Calculated properties

With G0W0@r²SCAN, we obtain for tetragonal MgGeP$_2$ (I-42d) (start: r²SCAN) a smallest vertical quasi-particle gap at the G₀W₀ level with an r²SCAN reference of 2.37 eV and an E$_g$,dir − E$_g$ (G0W0 on r2SCAN) of 0.00 eV. When MgGeP2 (sphalerite, F-43m) is measured, the band gap is 2.0 eV.

Calculations on rhombohedral SnSb$_2$Br$_2$ (R-3m) (start: r²SCAN) with G0W0@r²SCAN yield a smallest vertical quasi-particle gap at the G₀W₀ level with an r²SCAN reference of 1.04 eV and an E$_g$,dir − E$_g$ (G0W0 on r2SCAN) of 0.00 eV.

Calculations on orthorhombic SiH$_2$ (Pnma) (start: r²SCAN) with G0W0@r²SCAN yield a smallest vertical quasi-particle gap at the G₀W₀ level with an r²SCAN reference of 4.81 eV and an E$_g$,dir − E$_g$ (G0W0 on r2SCAN) of 0.05 eV.

With G0W0@r²SCAN, we obtain for orthorhombic SrLiP (Pnma) a smallest vertical quasi-particle gap at the G₀W₀ level with an r²SCAN reference of 2.33 eV and an E$_g$,dir − E$_g$ (G0W0 on r2SCAN) of 0.00 eV.

Calculations on CdI2-type HfS$_2$ (start: r²SCAN) with G0W0@r²SCAN yield a smallest vertical quasi-particle gap at the G₀W₀ level with an r²SCAN reference of 3.05 eV and an E$_g$,dir − E$_g$ (G0W0 on r2SCAN) of 0.86 eV.

With G0W0@r²SCAN, we obtain for tetragonal SnF$_2$ (P4/nmm) (start: r²SCAN) a smallest vertical quasi-particle gap at the G₀W₀ level with an r²SCAN reference of 6.06 eV and an E$_g$,dir − E$_g$ (G0W0 on r2SCAN) of 0.97 eV.

With G0W0@r²SCAN, we obtain for cubic TlPdZrLi (F-43m) (start: r²SCAN) a smallest vertical quasi-particle gap at the G₀W₀ level with an r²SCAN reference of 1.52 eV and an E$_g$,dir − E$_g$ (G0W0 on r2SCAN) of 0.73 eV.

Calculations on BeB2S4 (I-4) with G0W0@r²SCAN yield a smallest vertical quasi-particle gap at the G₀W₀ level with an r²SCAN reference of 3.80 eV and an E$_g$,dir − E$_g$ (G0W0 on r2SCAN) of 0.00 eV.